First-principles data

DFT (r2SCAN) predicts that Ga2MnWO8 [Cmmm] has a lattice parameter along the a axis of 6.316 Å, a lattice parameter b of 6.634 Å, a unit-cell edge length c of 5.831 Å, a mass per unit volume of 6.881 g cm⁻³, an average nearest-neighbor distance ⟨dNN⟩ of 1.901 Å and a minimum interatomic distance of 1.871 Å. hybrid DFT (HSE06) predicts that Te substituting for Br in a sheet of CaOBr (1 in 8) has a calculated gap between the highest occupied and lowest unoccupied levels of 0.853 eV, a total spin moment per cell of 1 μB and a largest on-site spin moment of 0.646 μB.